Within DFT-PBEsol, Ni3PdGe4 (#9) is found to have a mean atomic volume of 14 Å³/atom.

Hf2IrRhAs2 (#115) was studied in PET-OMat-S+D3(BJ) (machine-learned potential), where its θ_D from the mean sound velocity equals 278.6 K.

Na3LiAu4Br8 (#166) was studied in DFT-r2SCAN, where its E_f equals -1.0 eV/atom.

A film with its surfaces parallel to the (010) planes of Ta3Mo2Rh (approximately 13 Å thick, {110} in cubic notation, with manganese replacing the outermost molybdenum) was studied in DFT-r2SCAN, where its electron work function equals 4.5 eV.

Ta3Nb8 (#12) was studied in DFT-r2SCAN, where its D(E) averaged from about 0.4 eV below to about 0.4 eV above E_F equals 1.354 states/eV per atom.

MnAl(110) surface (#221) (slab thickness = 18.5 Å) was studied in PBEsol+DMFT, where its long-time d-shell moment in the paramagnet (maximum over sites) equals 3.496 μB and its maximum instantaneous local moment of a d shell equals 3.633 μB.

Within TASK, a film with its surfaces parallel to the (100) planes of BeZn2Te3 (t_film ≈ 8 Å, surface ∥ parent {110}_cubic) is found to have an ionization potential of 5.5 eV.

InGaAl2P2Sb2(010) surface (#8) (slab thickness = 4.1 Å) was studied in DFT-r2SCAN, where its electron affinity χ equals 3.6 eV.

Ca3Ir2Ge4 (#12) was studied in SevenNet-l3i5 (machine-learned potential), where its mean atomic volume equals 21 Å³/atom.

Within DFT (LDA), a neutral Cu self-interstitial in Cu2ZnI4 (#121) (35-atom supercell, elemental reference states) (remark: doubtful: it includes the strain energy of another functional's geometry) is found to have an energy of formation of 1.9 eV.

Within DFT-r2SCAN, Ag4Hg2Sn2Se3S5 (#1) (remark: doubtful: the gap is so narrow that the bands may be inverted) is found to have a CBM effective mass of 0.06 m0.

Within vdW-DF3-opt2, A15 Cr3Rh (Pm-3n) is found to have a D(E) averaged from about 0.4 eV below to about 0.4 eV above E_F of 1.438 states/eV per atom.

Within BEEF-vdW, the (001) surface of TiAu2Zn2 (Cmcm) (6.5 Å film) is found to have a D(E) averaged from about 0.2 eV below to about 0.2 eV above E_F of 0.798 states/eV per atom.

A neutral W-on-Ta antisite defect (next to 1 Nb, 3 Ta and 4 W) in ordered Ta0.6Nb0.4W (#10) (supercell of 40 atoms) was studied in DFT-PBEsol, where its D(E) averaged from about 0.4 eV below to about 0.4 eV above E_F equals 0.710 states/eV per atom.

Hf6CoIn2 (#189) was studied in BEEF-vdW, where its D(E) averaged from about 0.4 eV below to about 0.4 eV above E_F equals 1.036 states/eV per atom.

Within DFT-PBEsol, Zr-site Hf in ScZrPd6 (#123) (1 of 4 replaced) is found to have an energy of substitution of -0.2 eV.